crystal & symmetry & case & method & remark & result & experiment \\
\hline
Li₂U₃O₇(PO₄)₂ & I4₁/amd & - & DFT (r2SCAN) & - & nearest neighbours (P–O) 1.54 Å; nearest neighbours (U–O) 1.77 Å; nearest neighbours (Li–O) 1.86 Å & - \\
Hf6Co5 & Immm & - & DFT (r2SCAN) & - & magnetisation 0.21 T; spin polarisation at Fermi level 42 % & - \\
PdPt₃Ga₄ & R3 & - & DFT (r2SCAN) & metallic, and in good metals electrons carry most of the heat & bulk over shear modulus 2.81; longitudinal sound speed 4.40 km/s; transverse sound speed 2.16 km/s; mean sound speed 2.43 km/s; Debye temperature 294 K; minimum lattice thermal conductivity 0.80 W/(m K) & - \\
BaCa₂Zn₆ & P6/mmm & - & DFT (r2SCAN) & - & bulk modulus 38 GPa & - \\
KVBr3 & P63/mmc & - & r2SCAN+U+rVV10 & - & theoretical least direct gap 3.14 eV & - \\
Bi₂Sb₂Te₃Se₃ & R3m & - & r2SCAN+rVV10 & - & shear modulus 20.0 GPa; Young's modulus 49.6 GPa; Poisson ratio 0.24; density 6.86 g/cm³; hydrostatic bulk modulus 29.2 GPa; universal anisotropy index 1.6 & - \\
CuCo₃Sn₂S₈ & Imm2 & - & DFT (r2SCAN) & - & electrons per atom (filled shells, Cu 3d) 9.7; band centre from the Fermi level (filled shells, Cu 3d) -2.27 eV; electrons per atom (filled shells, Co 3d) 7.6; band centre from the Fermi level (filled shells, Co 3d) -2.11 eV; electrons per atom (filled shells, Sn 5s) 1.2; band centre from the Fermi level (filled shells, Sn 5s) -8.68 eV & - \\
ScZrSe₂ & Imm2 & - & DFT (r2SCAN) & - & colour CIELAB (L*) 69; colour CIELAB (a*) 0.00; colour CIELAB (b*) 9; colour CIELAB (C*) 9 & - \\
berlinite (AlPO₄) & P3₁21 & - & DFT (r2SCAN) & - & gap slope with pressure 102 meV/GPa; theoretical gap slope with log volume -3.34 eV; theoretical least direct gap slope with log volume -3.03 eV; hydrostatic bulk modulus 32.8 GPa & bulk modulus = 36 GPa (berlinite, single crystal, isothermal, pressure derivative assumed 4, static compression) \\
Ag₄ZnGa₇ & P3̄m1 & - & DFT (r2SCAN) & - & nearest neighbours (Zn–Ga) 2.68 Å; nearest neighbours (Ga–Ga) 2.76 Å; nearest neighbours (Ag–Ga) 2.77 Å & - \\
CsSb₂F₇ & C2/c & Mössbauer signal from 121Sb nuclei & DFT (r2SCAN) & - & isomer shift against InSb (Sb) -5.91 mm/s; quadrupole coupling (Sb) 15.43 mm/s; field gradient Vzz (Sb) -35.2 ×10²¹ V/m²; field gradient's asymmetry (Sb) 0.19 & - \\
HgI₂Br₈ & C2/m & - & r2SCAN+rVV10 & - & formation energy -0.13 eV per atom & - \\
MnPd₈Cu₂ & C2/m & - & DFT (r2SCAN) & - & bulk modulus 172 GPa & - \\
Rh2IrIn4 & R-3m & - & DFT (r2SCAN) & - & interband ε2 (0.5 eV) 33; interband ε2 (0.75 eV) 29; interband ε2 (1 eV) 17; interband ε2 (1.25 eV) 15; interband ε2 (1.5 eV) 24; interband ε2 (2 eV) 17 & - \\
Zr₂NbBi & P4/mmm & - & DFT (r2SCAN) & - & mean Bader charge (Zr) 0.86 e; mean Bader charge (Nb) -0.50 e; mean Bader charge (Bi) -1.22 e & - \\
Sr₃Ir₄Si₄ & Immm & - & DFT (r2SCAN) & - & electrons per atom (filled shells, Ir 5d) 8.3; band centre from the Fermi level (filled shells, Ir 5d) -2.87 eV; electrons per atom (filled shells, Si 3p) 3.0; band centre from the Fermi level (filled shells, Si 3p) -3.51 eV & - \\
YPuO₂Te & I4mm & - & DFT (r2SCAN) & - & electron mass (in the ab plane) 1.7 m_e; electron mass (along c) 21 m_e & - \\
Ni₃CoSe₈ & C2/m & - & r2SCAN+rVV10 & - & plasma frequency 3.16 eV; rms Fermi velocity 5.03 ×10⁵ m/s; resistivity times mean free path 27.7 ×10⁻¹⁶ Ω m²; lowest plasma frequency 2.82 eV; highest plasma frequency 3.34 eV; resistivity times mean free path along best axis 26.6 ×10⁻¹⁶ Ω m² & - \\
La₂PtCuGe₄ & Amm2 & - & DFT (r2SCAN) & - & electrons per atom (filled shells, La 5d) 2.1; band centre from the Fermi level (filled shells, La 5d) -2.72 eV; electrons per atom (filled shells, La 4f) 0.2; band centre from the Fermi level (filled shells, La 4f) -1.81 eV; electrons per atom (filled shells, Pt 5d) 8.9; band centre from the Fermi level (filled shells, Pt 5d) -4.20 eV & - \\
K2Cr2TiTe6 & C2/m & - & r2SCAN+rVV10 & - & site moments (Cr) 3.15 μB; site moments (Ti) 0.18 μB & - \\
CrHfTaO₆ & P4₂nm & - & r2SCAN+U & - & quadrupole coupling size (Hf) 1304 MHz; highest NQR line (Hf) 274 MHz; field gradient Vzz (Ta) -15.2 ×10²¹ V/m²; field gradient's asymmetry (Ta) 0.72; quadrupole coupling size (Ta) 1168 MHz; highest NQR line (Ta) 236 MHz & - \\
Pd₇Cu₄Ga & P3̄m1 & - & DFT (r2SCAN) & - & interband ε2 (3 eV) 9.5; interband ε2 (5 eV) 5.6 & - \\
C₇H₆Cl₂N₂S & P1̄ & - & r2SCAN+rVV10 & - & mean electron effective mass 4.30 electron masses & - \\
Cr2Ti4O11 & P-1 & - & r2SCAN+U & - & elastic constant (C24) 21.8 GPa; elastic constant (C25) 13.5 GPa; elastic constant (C26) 3.3 GPa; elastic constant (C34) 14.2 GPa; elastic constant (C35) 2.0 GPa; elastic constant (C36) 17.9 GPa & - \\